Calculated properties

When the Ca overlayer separated from the (110) face of GaP by 2 silicon planes is calculated with r²SCAN, the electron SBH is 1.24 eV.
When rubidium diuranate (P21/c, monoclinic) is calculated with r2SCAN, the formation enthalpy is -3.05 eV/atom. Experimentally, Rb2U2O7 (phase not stated) has a formation enthalpy of -3232 kJ/mol (298.15 K, solution calorimetry).
We ran r2SCAN on Ta2AlLi7O10 (P-1, triclinic) and found that its average volume per atom is 8.9 Å³ per atom.
We ran r2SCAN on RbKSr2F6 (Pmc21) and found that its total magnetic moment per atom is 0.00 μ_B/atom.